According to DFT (r2SCAN), a substitutional Pt impurity at the Ga site in luzonite AlAs4Ga3 (an ordered alloy) has a r_min(Pt–As), charge state q = +2 of 2.43 Å, a Pt dopant offset from the lattice site at q = +2 of 0.07 Å, a r_min(Pt–As), charge state q = -2 of 2.42 Å and a Pt dopant offset from the lattice site at q = -2 of 0.05 Å.